{"formula": "hydroxylated monoclinic HfO2(-111) with terminal and bridging OH densities of 2.3 and 2.3 nm⁻² respectively", "case": "band of the antisymmetric C-H stretch of CH3 bonded to N (the higher in wavenumber of 2 such; 2 modes per cell) at the reacting site after the step O-H* + SiMe2(NMe2)2 → O-SiMe2(NMe2)* + HNMe2, 1.3 nm² supercell", "xc": "PBEsol", "remark": "such values missed their lab check in r2SCAN+rVV10; the product may have lower forms", "intensity-weighted ⟨ν̃_harm⟩ [cm-1]": 3050}
{"formula": "α-cristobalite SiO2(101) with a single-silanol density of 4.9 nm⁻²", "case": "band of the rock of CH3 bonded to Si (the higher in wavenumber of 2 such; 2 modes per cell) at the reacting site after the step O-H* + SiMe2(NMe2)2 → O-SiMe2(NMe2)* + HNMe2, 1.6 nm² supercell", "xc": "r²SCAN+rVV10", "remark": "such values missed their lab check in r2SCAN+rVV10; the product may have lower forms", "intensity-weighted ⟨ν̃_harm⟩ [cm-1]": 844, "ν̃_harm with H replaced by ²H [cm-1]": 742}
{"formula": "corundum (Al2O3)", "case": "nitrogen-hydrogen pair (N_O–H_i), charge 0, C1 symmetry, local vibrational mode: the 2nd highest of 3, a bend or wag of H across its bond to N", "xc": "HSE06 at r²SCAN's lattice", "harmonic wavenumber ν̃ [cm-1]": 1266}
{"formula": "bixbyite In2O3", "sg": "#206", "case": "carbon-hydrogen pair (C_O–H_i), charge +1, C1 symmetry, local vibrational mode: the 3rd highest of 6, a bend or wag of H across its bond to C", "xc": "r2SCAN", "harmonic wavenumber ν̃ [cm-1]": 918, "harmonic wavenumber ν̃ with the defect's carbon-12 atom replaced by carbon-13 [cm-1]": 917, "harmonic vibrational frequency with ¹⁸O substituted for ¹⁶O at an O site 1.49 Å from the defect C atom [cm-1]": 917}